Cu diffusion along the coincidence interface of Ru(0001) with bcc Ta(110), 6:5 coincidence cell, rotation angle 19.5°, Ta strained by 0.2% and -1.8%; DFT (PBEsol) (remark: the same calculation in r2SCAN missed its lab check; an idealized interface); substitutional Cu energy relative to the most stable Cu site there 0.00 eV